DFT results

crystal  space group  theory  magnetic moment [μB/atom]
Co₂CsKO₅  R3̄m  r2SCAN  0.00
Gd2IrGe  Amm2  r2SCAN  0.02